Simulation summary

compound  symmetry  case  functional  remark  result  expt.
LaIr2GeP  P4/nmm  neutral P-on-Ir antisite (4-fold site), 30-atom cell, from the pure elements  DFT-r2SCAN  -  formation energy E_f 1.21 eV  -
Al4Ga4Mg5  I4/m  -  BEEF-vdW  doubtful: it includes the strain energy of another functional's geometry  E_f -0.06 eV atom⁻¹  -
Ni3Fe2Mn  Amm2  (0 1 0) surface plane, 3.4 Å thick layer  DFT-PBEsol  -  total magnetic moment per atom 2.03 Bohr magnetons per atom  -
Cu5Sc6Mg  Cmmm  (0 1 0) surface plane, 13.8 Å thick layer  MACE-MPA-0 (machine-learned potential)  -  surface energy 1.15 J/m2  -
SnAl2I2Br4  P1  -  rev-vdW-DF2  -  mixing enthalpy with respect to R3 Al2SnI6 and R3 Al2SnBr6 1.590 meV atom⁻¹  -
Cu3Au-type Cu3Pt  -  As atom occupying a Pt lattice site, substituted fraction x = 1/8  DFT-r2SCAN  -  substitutional energy 0.58 eV  -
GaCo2Y2  C2/c  -  DFT (LDA)  doubtful: it includes the strain energy of another functional's geometry  E_f -0.41 eV atom⁻¹  -
elpasolite CuNaRb2F6  -  -  DFT-HSE06  -  computed largest spacing between adjacent energy levels near the Fermi level 5.018 eV; computed energy gap between occupied and unoccupied states 3.896 eV; largest on-site spin moment 1.213 μB  -
RuSrPF  P4/nmm  (1 0 0) surface plane, 14.0 Å thick layer  r2SCAN+SOC  doubtful: it includes the strain energy of another functional's geometry  surface energy 1.31 J/m2  -
ZrBi3Na3S8  R-3m  -  mBEEF  doubtful  effective mass of electrons 0.44 mₑ  -
BiSb3W2O12  Cm  -  DFT-PBEsol  -  effective mass of electrons 1.01 mₑ  -
Ta3Zr2Si4  P21/c  neutral Si-site vacancy (next to 1 Si, 5 Ta and 3 Zr), supercell of 36 atoms  DFT-HSE06  -  near-Fermi-level density of states (DOS, window half-width ≈ 0.4 eV) 0.243 states/eV per atom  -
La4Pd2Ag5  P2/m  (100) surface, 22.1 Å film  DFT-PBEsol  -  WF 3.60 eV  -
HfGa2-type Al2Ti  -  Ni atom occupying a Ti lattice site, substituted fraction x = 1/8  OFR2  -  near-Fermi-level density of states (DOS, window half-width ≈ 0.4 eV) 0.465 states/eV per atom  -
La4Mg4N4SO3  Cm  -  DFT-r2SCAN  -  average volume per atom 17.5 A^3/atom  -
wurtzite ZnS  P63mc  Mo substituting for Zn, 1 in 18  DFT-HSE06  -  computed largest spacing between adjacent energy levels near the Fermi level 1.931 eV; computed energy gap between occupied and unoccupied states 1.393 eV  undoped ZnS (2H, P63mc): band gap = 3.91 eV (2 K, gap at Gamma)